DFT results

the (110) Zn2NiCo surface (space group Fm-3m) (4.0 Å thick film) was studied in rVV10+SOC, where its total magnetic moment per atom equals 0.25 μ_B/atom. Within HSE, the (101) Mn5Nb4Zr surface (space group P4/mmm) (11.9 Å thick film) is found to have a total magnetic moment per atom of 0.39 μ_B/atom. Within r²SCAN, orthorhombic MnErO3 is found to have a total magnetic moment per atom of 1.39 μ_B/atom. the (11-20) CoSrSeO6 surface (space group P312) (4.9 Å thick film) was studied in HSE, where its total magnetic moment per atom equals 0.33 μ_B/atom. Within WC, a (010) film of TiPt2 (about 8 Å thick, with Ag for the outermost Pt) is found to have a total magnetic moment per atom of 0.19 μ_B/atom. the (100) Ni2SmSi2 surface (space group I4/mmm) (4.0 Å thick film) was studied in GGA-PBEsol, where its total magnetic moment per atom equals 1.18 μ_B/atom. the (100) FeSnMgF6 surface (space group C2) (5.3 Å thick film) was studied in GGA-PBEsol, where its total magnetic moment per atom equals 0.44 μ_B/atom. Within GGA-PBEsol, the (010) CoIr2Sc3 surface (space group Cmmm) (13.4 Å thick film) is found to have a total magnetic moment per atom of 0.00 μ_B/atom.